crystal  case  functional  remark  result
α-cristobalite SiO2(101) with 4.9 Si-CH3 per nm²  surface C atom (bonded to 3 H, and to C of the adsorbate; 0.5 Å above the adsorbate-free surface's top heavy atom) beside reacted CO (turned into C2H3O (with CH3 from the slab, on Si)), coverage 0.61 per nm²  r²SCAN on r²SCAN+rVV10 geometries  other products may be lower  Bader atomic charge q(C) in the electronic ground state -0.07 e; Bader charge of C with the core hole (hole charge included) -1.15 e
Ru(0001)-(2×2) with 0.25 ML of O in hcp sites  C atom (bonded to 3 H and O; one of 4 alike) of intact adsorbed Hf(OMe)4, adsorbate coverage of 0.99 per nm²  r²SCAN on r²SCAN+rVV10 geometries  -  Bader atomic charge q(C) in the electronic ground state 0.54 e; Bader charge of C with the core hole (hole charge included) -0.55 e; Bader electron gain ΔN of the adsorbate in response to core ionization (overestimates the transferred charge) 0.36; spread of the C 1s initial-state shifts across like atoms (highest minus lowest) 0.11 eV